Computed values

According to MS-PBEl, the (110) surface of TaNbCrRu [P4mm] (8.7 Å film) (remark: doubtful: the cells may be in different spin or electronic states, so their differences needn't come from the stated change) has a work function of 4.47 eV.
According to PET-OMat-S (machine-learned potential), Ag1 Au1 Cu1 Sn1 [P3m1] has a formation energy per atom of 0.03 eV per atom.
At the DFT-r2SCAN level, omega-phase Ti shows a lattice parameter a of 4.569 Å and a unit-cell edge length c of 2.824 Å. In experiments on it, a = 4.614, c = 2.832 Å (omega, polycrystal, metastable phase retained after 11 GPa shock, high purity, neutron diffraction).
According to DFT-r2SCAN, a neutral v_O center in O2 Pu1 [Fm-3m] (supercell size: 24 atoms) has a net magnetic moment of the simulation cell (spin only) of 34 μ_B and a maximum local spin moment of 4.472 μ_B.
At the DFT-r2SCAN level, the Bi1 Nb1 Zr2 (110) surface [P4/mmm] (slab thickness = 10.4 Å) shows a specific surface energy of 1.28 J m-2.
At the r2SCAN+rVV10 level, the (10-10) surface of LaScNi2Ga2 [P-3m1] (7.4 Å film) (remark: doubtful: the cells may differ in a second way, such as a distortion that only some of them made, so their differences needn't come from the stated change) shows a specific surface energy of 1.39 J m-2.
At the SevenNet-0 (machine-learned potential) level, the (111) surface of Sc6Al2O [Fm-3m] (5.1 Å film) shows a specific surface energy of 1.33 J m-2.
According to MACE-MPA-0 (machine-learned potential), ordered PuSe0.5S0.5 [P4/mmm] has a bulk modulus K of 69 GPa.
At the rev-vdW-DF2 level, Pt1 S6 Sn1 V1 [Cm] shows a formation energy per atom of -0.60 eV per atom.
At the DFT-PBEsol level, Co1 Pd3 Se6 [R-3] shows an elastic tensor component C33 of 77.55 GPa, an elastic tensor component C44 of 24.98 GPa, a VRH Poisson's ratio of 0.328, a longitudinal wave velocity of the polycrystalline aggregate of 3.744 km s⁻¹, an aggregate shear-wave velocity V_S of 1.896 km s⁻¹ and a Debye temperature from elastic constants of 238.3 K.
According to DFT (LDA), a 2D form of Nb3 Te2 [I4/mmm] (2L) has a work function of 4.03 eV.
According to PET-OMAD-S (machine-learned potential), Ir1 Mg5 Pd4 [P4/mmm] has a wavenumber of the lowest-lying optical phonon at the Brillouin zone centre (negative if imaginary) of 58.06 cm⁻¹.